First-principles data

We ran r²SCAN molecular dynamics on the recoil ejection of NH from the surface of GaN(10-10) slab whose top Ga atoms each carry one OH and whose top N atoms each carry one H (kick along the outward normal to the group NH as a whole, which has 3 N-Ga bonds to the surface and whose N lies 2.22 Å below the highest atom, 0.99 nm² cell at 0 K, one trajectory after a recoil of 8.318 eV) and found that its largest force drawing NH back toward the surface is 6.85 eV/Å, its Δz of NH at F_max is 0.89 Å, its ejection angle from the surface normal as the NH clears the surface is 14 degrees, its in-plane COM kinetic energy of the outgoing NH as it escapes the surface is 0.03 eV, its kinetic energy of the NH group about its centre of mass as it comes free is 0.32 eV and its kinetic energy of the substrate when the NH group clears the surface is 0.58 eV.